DFT results

Calculations on orthorhombic LaTiO$_{3}$ in Pnma, orthorhombic with r²SCAN+SOC yield a D(E) averaged from about 0.4 eV below to about 0.4 eV above E$_{F}$ of 0.477 states/eV per atom.

Calculations on AcCN$_{2}$F in P2$_{1}$/m, monoclinic with DFT-r2SCAN yield a hole effective mass (harmonic mean over directions) of 1.017 m0.

With PET-OMAD-S (machine-learned potential), we obtain for Na$_\text{W}$ (14-fold site) in beta-W (1 in 32) a substitutional energy of 4.35 eV.

With GW (G0W0@HSE06), we obtain for ZnTiF$_{6}$ in P$\bar{3}$1c, trigonal a theoretical largest eigenvalue gap in the neighborhood of the Fermi level of 9.270 eV and a theoretical HOMO-LUMO gap of 9.270 eV.

Calculations on V$_\text{La}^{0}$ (site 2 of 2) in La$_{6}$CuSe$_{5}$ in C2/m, monoclinic (36-atom cell) with HSEsol yield a D(E) averaged from about 0.4 eV below to about 0.4 eV above E$_{F}$ of 0.488 states/eV per atom.

With HISS, we obtain for the NaNpCO$_{5}$(100) surface in Pmn2$_{1}$, orthorhombic (7.3 Å film) a conduction band minimum below the vacuum level of 2.85 eV.

Calculations on the Y$_{6}$MnAs$_{2}$(10$\bar{1}$0) surface in P$\bar{6}$2m, hexagonal (20.2 Å film) with DFT-HSE06 yield a D(E) averaged from about 0.2 eV below to about 0.2 eV above E$_{F}$ of 0.372 states/eV per atom, an electron spin polarization in an energy window around E$_{F}$ of 5.75 % and a highest spin magnetic moment among all atomic sites of 4.158 Bohr magnetons.

Calculations on Cd$_\text{Hg}$ (site 1 of 2) in MgHg$_{3}$Te$_{4}$ in I$\bar{4}$2m, tetragonal (1 in 12) with DFT-r2SCAN yield a cell length a of 6.551 Å, a lattice parameter c of 13.06 Å, a mean distance between the dopant and its 4 nearest neighbours of 2.838 Å and a change in average atomic volume of -0.038 %.

With HSEsol+SOC, we obtain for the (11-20) surface of TaW2MoN4 in P-6m2 (5.7 Å film) (remark: doubtful: it includes the strain energy of another functional's geometry) a surface energy σ of 2.74 J/m^2.

Calculations on ZrTa$_{2}$Ge$_{6}$ in C222, orthorhombic with MS-B86bl (remark: doubtful: it includes the strain energy of another functional's geometry) yield an E$_{f}$ of -0.41 eV per atom.

With HSE06+D3(BJ), we obtain for Zn substituting for B (site 1 of 3) in AlBN2 in Imm2 (25% Zn) a theoretical HOMO-LUMO gap of 0.000 eV.

With DFT-HSE06, we obtain for the CaGa$_{2}$SiN$_{4}$(100) surface in I$\bar{4}$2m, tetragonal (7.4 Å film) a conduction band minimum below the vacuum level of 4.83 eV.

With r²SCAN+SOC, we obtain for Mg$_\text{Pd}^{0}$ in BaMg$_{4}$Pd in Pmma, orthorhombic (24-atom cell) a D(E) averaged from about 0.4 eV below to about 0.4 eV above E$_{F}$ of 0.588 states/eV per atom.

With r²SCAN+D3(BJ)-ATM, we obtain for Sb substituting for S in KNa2PO3S in Cm (1 in 4) a substitutional energy of 3.95 eV.

With PET-OMat-S (machine-learned potential), we obtain for Nb$_\text{Ta}$ in A15 Ta$_{3}$Au in Pm$\bar{3}$n, cubic (1 in 24) a substitutional energy of -0.07 eV.

With BEEF-vdW, we obtain for the U$_{2}$Ni$_{2}$In(100) surface in P4/mbm, tetragonal (7.4 Å film) a D(E) averaged from about 0.2 eV below to about 0.2 eV above E$_{F}$ of 2.146 states/eV per atom, an electron spin polarization in an energy window around E$_{F}$ of 62.96 % and a highest spin magnetic moment among all atomic sites of 2.761 Bohr magnetons.